DFT results

Compound, Symmetry, Case, Method, Remark, Result
adsorbate-free Si(100) with buckled Si-Si dimers in a p(2×2) arrangement, -, "surface Si atom (bonded to 3 Si, and to Hf of the adsorbate; 0.2 Å below the adsorbate-free surface's top heavy atom; one of 2 alike) beside reacted HfCl4 (split into Cl2Hf (on Si) and 2 × Cl (on Si)), coverage 0.85 per nm²", r2SCAN on r2SCAN+rVV10 geometries, other products may be lower, ground-state Bader charge of Si -0.29 e; q_Bader(Si) with the core hole (hole charge included) -1.30 e; range of initial-state Si 2p3/2 core-level shifts among like atoms (max − min) 0.09 eV
rock-salt MgO, -, Pt interstitial, r2SCAN with HSE06 band edges, "a lower state may be missing; the guest may have taken a host atom's site; spin-orbit coupling matters here, and is left out; less sure for a partly filled d or f shell; an unsure finite-size correction; the host's gap may be too narrow", ε(4+/2+) − Ev 0.80 eV; Ec − ε(4+/2+) 5.74 eV
gaseous WPhCl5, -, name: pentachloro(phenyl)tungsten, ωB97M-V//ωB97X-D3(BJ), not checked against measurements, vertical IP 9.09 eV; adiabatic ionization energy 8.65 eV
amorphous indium gallium zinc oxide with an atomic ratio of In:Ga:Zn = 3:1:2, -, "O atom (bonded to 2 In, 1 Ga and 1 Zn at 1.88 to 2.27 Å), defect-free, quenched sample 2", LAK on r2SCAN geometries, "such values missed their lab check; a learned potential made the glass; the sign means little, as η is near 1", ¹⁷O QCC (C_Q) -1.94 MHz
gas-phase reaction Si(CH3)3(OC(CF3)(CHC(CF3)(O))) → Si(CH3)(OC(CF3)(CHC(CF3)(O))) + C2H6, -, -, ωB97M-V//PBE0-D3(BJ), not checked against measurements; a ground state's spin is unsure, 298 K enthalpy of reaction 176.1 kJ/mol
amorphous In-Zn oxide (In:Zn = 1:3), -, "Zn atom (bonded to 4 O; 2.69 Å from the defect) (the lower in shift of 2 such) at an O vacancy holding one H (charge +1; as H on metal; the missing O was bonded to 2 In and 1 Zn; nearest metals Zn at 1.8 Å, In at 2.1 Å, Zn at 2.7 Å, In at 2.7 Å and Zn at 2.9 Å)", r²SCAN, "not checked against measurements; a learned potential made the glass; includes a lasting rearrangement of the glass; without the cell's charged background, about 0.2 eV higher per unit of positive charge; with the core hole its sign may differ", initial-state Zn 1s core-level binding energy shift relative to the Zn average in the defect-free film -0.18 eV; initial-state ΔBE(Zn 1s) vs. the same atom without the defect 0.14 eV
α-quartz SiO2(10-10) with 7.6 vicinal silanols per nm², -, "etch step (*O)3SiF + HF(g) + H2O(g) → (*O)2SiF2 + *OH + H2O(g) (HF breaking the Si-O back bond, with H2O as the proton's relay), 1.31 nm² cell", transition-state theory on HSE06-D3(BJ)//r2SCAN+rVV10, r2SCAN+rVV10 missed its lab check on barriers; a higher saddle may lie on the way; a lower path may exist; the reference surface relaxed to a lower form, log10(k/s⁻¹) from the adsorbed state at 25 °C -19.9; log10(k/s⁻¹) from the adsorbed state at 250 °C -6.5; log10(k/s⁻¹) from the adsorbed state at 600 °C 0.5
the gas-phase dissociation WOI2⁻ → WOI + I⁻, -, -, ωB97M-V//ωB97X-D3(BJ), not checked against measurements, reaction energy for dissociation at 0 K 2.53 eV
splitting of chemisorbed SiCl3 into adsorbed SiCl2 and a chlorine adatom on Si-terminated TaSi2(10-12), -, -, rev-vdW-DF2, this method missed its lab check, reaction barrier measured from the adsorbed reactant 0.21 eV
splitting of chemisorbed CHNH into adsorbed HCN and a hydrogen adatom on Al-terminated RuAl(100), -, -, r2SCAN+rVV10//rev-vdW-DF2, not checked against measurements, energy of reaction with all species adsorbed separately 0.36 eV
Pt(CH2CHCH) adsorbed on the Pt(111) surface, -, -, rev-vdW-DF2, -, minimum Pt-Pt bond length between adsorbate and surface 2.56 angstrom; shortest adsorbate-to-substrate C–Pt bond distance 2.10 angstrom; adsorbate Pt–C bond length 1.96 angstrom; adsorbate C–H bond length 1.10 angstrom; longest C-C bond length in the adsorbate 1.47 angstrom
reaction TiBr2* + H* → TiBr* + HBr* on Si-terminated C54-TiSi2(111), -, -, harmonic transition-state theory on r2SCAN+rVV10//rev-vdW-DF2, the same calculation in rev-vdW-DF2 missed its lab check on barriers, "log10 of the forward reaction rate per site in s⁻¹ at unit coverages and 200 °C -2.7; log10 of the forward reaction rate per site in s⁻¹ at unit coverages and 300 °C 0.1; log10 of the forward reaction rate per site in s⁻¹ at unit coverages and 400 °C 2.0; log10 of the reverse rate coefficient in s⁻¹ per surface site at 300 °C, for unit coverages of the reacting species 11.7"
polar o-Hf0.5Zr0.5O2 co-doped with cation-site Y (6.25%) and anion-site F (3.12%), -, "stress-free, one quasi-random Hf15Zr15Y2O62F2 cell, single domain, axis 1 the long one and 3 along the polarization as counted from fluorite", LDA, not checked against measurements, "piezoelectric coefficient d33 -2.9 pm/V; piezoelectric coefficient d31 -0.9 pm/V; piezoelectric coefficient d32 -2.3 pm/V; piezoelectric coefficient d15 -1.7 pm/V; piezoelectric coefficient d24 8.1 pm/V; d33,f piezo coefficient of a clamped thin film (c-axis direction) -4.07 pm/V"
"tin-doped tetragonal-phase HfO2 (P42/nmc), doping level 6.25% of cation sites", -, "clamped to the polar phase's (111) plane at 0% biaxial strain, in its own lowest orientation, one quasi-random Hf30Sn2O64 cell", GGA-PBEsol, "not checked against measurements; the tetragonal cell is distorted, and is tetragonal only on average", calculated band gap (counting any defect levels) 4.11 eV
β-N4Si3, -, "complex formed by an O interstitial and N-site O, charge -3, on the N site with 3 Si at 1.73 to 1.74 Å, atom: O with 3 Si at 1.72 to 1.82 Å and 1 N at 2.18 Å, part of the defect", PBEsol ΔSCF on r2SCAN geometries, such values missed their lab check, O 1s core-level shift with respect to O_N in the +1 charge state -4.56 eV
amorphous phase of InGaZnO4 (3 K/ps quench), -, "Zn atom (neighbours O at 1.91, 1.94, 1.95 and 2.12 Å; H at 1.82 Å; nearest metal In at 3.22 Å; 1.82 Å from the defect) at interstitial H (charge 0; as H on metal; nearest metals Zn at 1.8 Å, Ga at 2.7 Å, Zn at 2.8 Å, Ga at 3.1 Å and Ga at 3.2 Å)", r²SCAN, a learned potential made the glass; the isotropic part lacks core polarization; this form is never the stable one in HSE06, isotropic value of the ⁶⁷Zn hyperfine A tensor -59.7 MHz; zinc-67 principal hyperfine parameter A of smallest magnitude -39.7 MHz; zinc-67 principal hyperfine parameter A of intermediate magnitude -64.6 MHz; principal ⁶⁷Zn HFCC (largest in magnitude) -74.8 MHz
rutile O2Sn, P42/mnm, "Sn-site Ge, neutral, 1e20 defects/cm³", PBEsol (partly with r2SCAN force constants) + T-matrix and Boltzmann transport, the same calculation in r2SCAN missed its lab check, mean defect-induced phonon scattering rate at 1.5 THz 0.38 ns⁻¹; mean defect-induced phonon scattering rate at 2 THz 1.3 ns⁻¹; mean defect-induced phonon scattering rate at 3 THz 13 ns⁻¹; mean defect-induced phonon scattering rate at 4 THz 31 ns⁻¹; mean defect-induced phonon scattering rate at 6 THz 31 ns⁻¹; mean defect-induced phonon scattering rate at 8 THz 62 ns⁻¹
gas-phase reaction GaMe2Ph → GaMe2 + Ph, -, -, r2SCAN-D4//PBE0-D3(BJ), not checked against measurements, bond dissociation energy at 298 K (as an enthalpy) 336.3 kJ/mol
amorphous Ta2O5 surface bearing 4.7 OH groups per nm², -, "reaction O-H* + Hf(MeCp)2Me(OMe) → O-Hf(MeCp)2(OMe)* + CH4 (Hf(MeCp)2Me(OMe) = methoxo(methyl)bis(methylcyclopentadienyl)hafnium), 1.27 nm² cell", ωB97M-V//r2SCAN+rVV10, r2SCAN+rVV10 missed its lab check on barriers; one patch of a glass that a learned potential made; the adsorbed molecule has a nearly broken bond; the slab has a lower form, activation energy from the adsorbed state 0.73 eV
CaZn5, P6/mmm, "(0001) top surface, current in that plane and perpendicular to [11-20], single crystal with fully diffuse surfaces", r2SCAN + a Boltzmann size-effect model, not checked against measurements; its bulk resistivity comes from a calculation that missed its lab check, thin-film resistivity at 295 K and 5 nm thickness 19.6 μΩ-cm; thin-film resistivity at 295 K and 10 nm thickness 17.1 μΩ-cm; thin-film resistivity at 295 K and 20 nm thickness 15.7 μΩ-cm
θ-Al2O3, -, "O-site F, charge 0, spin 1/2, on the O site with 3 Al at a mean 1.79 Å, about Cs symmetry, nucleus: Al with 3 O at 1.75 to 1.81 Å and 1 F at 1.97 Å, with the most spin, mean of 2 alike", HSE06, this charge is never the stable one; the isotropic part lacks core polarization, aluminum-27 A-tensor principal value closest to zero 498 MHz; intermediate-magnitude principal value of the ²⁷Al hyperfine tensor 498 MHz; principal ²⁷Al hyperfine coupling of largest magnitude 580 MHz
ZrSiO4, I41/amd, "interstitial C, in the lowest form on its migration path", r²SCAN, a rival form or path lies close; not checked against measurements, "lowest principal value of the force dipole tensor at defect charge q = +4, Fermi level at the top of the valence band (positive when it dilates the crystal) 8.3 eV; intermediate principal value of the elastic dipole tensor (positive = expansive) for charge state +4, Fermi level at the VBM 13.0 eV; largest elastic dipole eigenvalue at charge +4, Fermi energy at the valence-band maximum (positive if the lattice expands) 21.1 eV"
otherwise clean Si(001) 2×1 surface with one substitutional Ga atom dimerised with the first atom, -, "reaction Cl* + H* → HCl(g) (recombinative desorption) at neighbouring atoms of two dimers in one row (Si-Cl and Si-H), 2.36 nm² cell", transition-state theory on rev-vdW-DF2//r2SCAN+rVV10, r2SCAN+rVV10 missed its lab check on barriers; the products lie above the transition state, log10 of k in 1/s for the activated step at a temperature of 400 °C -4.0; log10 of k in 1/s for the activated step at a temperature of 600 °C 0.1; log10 of k in 1/s for the activated step at a temperature of 800 °C 2.6; log10 of k in 1/s for the activated step at a temperature of 1000 °C 4.4
clean Ru(0001) surface, -, "dicarbonyl(cyclopentadienyl)(ethyl)ruthenium adsorbed on a full inhibitor layer of acetic acid (bound by AcOH → C2H3O2* + ½ H2; 7.6 per nm²), 1.57 nm² cell, gas at 10 Pa", transition-state theory on r2SCAN+rVV10, not checked against measurements; with estimated vibrations, "log10 of the equilibrium fractional coverage by the intact molecule at 250 °C, ignoring reactions -10.1"
"aqueous conversion of [RuF2(OH)2(H2O)2]⁻ (octahedral, doublet) to [RuF2(OH)2]⁻ (square planar, quartet)", -, balanced by liquid water, ωB97M-V/SMD//B3LYP-D4 with no outer waters, not checked against measurements, standard Gibbs free energy change at 25 °C 4.4 kJ/mol
"Hf(NMe2)4 adsorbed on Si0.5Ge0.5(100)-(2×1), with one Cl on each dimer atom", -, "coverage 0.82 per nm², intact", r2SCAN+rVV10, "one random arrangement of the alloy; at best metastable, as a reacted form is lower in r2SCAN+rVV10", sum of the net atomic Bader charges over the adsorbate 0.04 e; change in vacuum level on adsorption -1.18 eV
the gas-phase dissociative ionization e⁻ + Sn(SiMe3)Cl3 → SnCl3⁺ + SiMe3 + 2 e⁻, -, -, B2GP-PLYP-D3(BJ)//ωB97X-D3(BJ), not checked against measurements, thermodynamic threshold (T = 0 K) 11.87 eV
La interstitial in a-Al2O3, -, "charge +3, Fermi level at mid-gap, mean over cells' lowest sites", r²SCAN, not checked against measurements; a learned potential made the glass; the glass settled further in some cells, solution energy relative to bulk La -2.90 eV; solution energy relative to an isolated La atom -6.83 eV
clean Mo(110) surface, -, "C atom (in C2H6Ga; bonded to 3 H and Ga) of the adsorbed product of the step GaMe3 → GaMe2* + Me*, coverage 0.89 per nm²", RPBE ΔSCF on r2SCAN+rVV10 geometries, "its lab check passed, but had no case like this; the product may have lower forms", "binding energy of the C 1s photoemission line (zero at the Fermi level, calibrated using one measured line) 283.53 eV"
rhombohedral Sb2Te3, R-3m, Al interstitial, r2SCAN+rVV10 with HSE06 band edges, "an unsure finite-size correction; a lower state may be missing; spin-orbit coupling matters here, and is left out; a charge may not be stable; this method missed its lab check", ε(3+/+) − Ev 0.10 eV; Ec − ε(3+/+) 0.33 eV
amorphous indium gallium zinc oxide with an atomic ratio of In:Ga:Zn = 1:1:4, -, "Ga atom (bonded to 4 O; to 5 O without the defect; 1.90 Å from the defect) at an O vacancy (charge +2; the missing O was bonded to 1 In, 1 Ga and 1 Zn; nearest metals Ga at 1.9 Å, In at 2.1 Å, Zn at 2.3 Å, Zn at 3.2 Å and Zn at 3.3 Å)", HSE06 on r2SCAN geometries, such values missed their lab check; a learned potential made the glass; includes a lasting rearrangement of the glass, C_Q(⁷¹Ga) -11.5 MHz
wurtzite GaN, -, "nitrogen monovacancy (V_N), charge +1, no free-carrier scattering, 1e20 defects/cm³", r2SCAN + T-matrix and Boltzmann transport, this method missed its lab check on dopants that give free carriers; the defect's scattering is probably a little low; a lower structure may have been missed; this charge state may not be the stable one, in-plane (⊥ c) lattice thermal conductivity at room temperature 94.9 W m⁻¹ K⁻¹; κL ∥ c at room temperature 90.6 W m⁻¹ K⁻¹